Simulation summary

According to r²SCAN, orthorhombic Cu2MnGeS4 has a magnetization M of 0.00 μ_B/atom.